Ca2Fe2Ge2N (space group C2/m, #12) by r²SCAN -> formation energy -0.59 eV per atom
ZrMnGe (space group Pnma, #62) by r²SCAN -> largest atomic moment 3.46 μB, magnetisation 0.00 T, size of the spin polarisation at Fermi level 0.00 %, lead of parallel spins over the best other order -47 meV per magnetic atom
GdPd2Al3 (space group P6/mmm, #191) by r²SCAN (remark: the magnetic order is undecided) -> magnetic moment 0.00 μB per atom
Sc4Ni3Ir (space group Im-3m, #229) by r²SCAN -> shear modulus 51 GPa, Young's modulus 135 GPa
TiVP (space group Pnma, #62), (001) face by r²SCAN -> work function 4.12 eV
Ba9Y2Si6O24 (space group R-3, #148) by r2SCAN+rVV10 -> bulk modulus 85 GPa
ZrNbC2 (space group R-3m, #166), (10-14) face by r2SCAN+rVV10 -> surface energy 1.88 J/m²
Ti3Ge (space group I-4, #82), (310) face by LDA -> surface energy 2.18 J/m²
La9Ni5O19 (space group Fmm2), interstitial Na by r2SCAN+U -> volume that one added Na atom takes up 6.4 Å³, change of the cell's net moment with one Na atom added 0.35 μB
ZrTiAl (space group P63/mmc), (21-30) surface by r2SCAN+rVV10 -> surface energy 2.27 J/m²
Zn2Ta2O7 (space group C2/m, #12), (001) face by r²SCAN -> ionization energy 6.91 eV
La3GaO6 (space group Cmc2_1, #36) by r2SCANh -> magnetic moment 0.00 μB per atom